Cu2GeSeTe2 (#44) by DFT (r2SCAN) => density of states N(E) averaged over approximately E_F ± 0.2 eV 0.222 states/eV per atom
In6Sn (R-3), (10-10) surface, 8.1 Å film by DFT (r2SCAN) (remark: doubtful) => density of states N(E) averaged over approximately E_F ± 0.2 eV 0.357 states/eV per atom
1T-cobalt diselenide, 2D sheet, 1L by rVV10 => density of states N(E) averaged over approximately E_F ± 0.2 eV 1.011 states/eV per atom
Mo2CrCN2(11-20) slab (#187), 8.5 Å thick film by DFT (r2SCAN) => density of states N(E) averaged over approximately E_F ± 0.2 eV 0.463 states/eV per atom